According to DFT (PBEsol), the band of the Ge-H stretch of GeH bonded to three Si (one mode per cell) at the reacting site after the step AsH3(g) → AsH2* + H* (at the two atoms of one dimer (bare Si and bare Ge)) on bare Si(001)-2×1 (slab model with a cell area of 2.4 nm²) (remark: not checked against measurements; the product may have lower forms) has an infrared intensity (per cell, field normal to the surface) of 11 km/mol.
According to HSE06-D3(BJ), the band of the bend of OH bonded to Si (the highest in wavenumber of 4 such; one mode per cell) on a-SiO2 (4.1 OH/nm²) (slab model with a cell area of 1.5 nm²) (remark: not checked against measurements; one small patch, and a learned potential made the glass) has an infrared intensity (per cell, field normal to the surface) of 30 km/mol.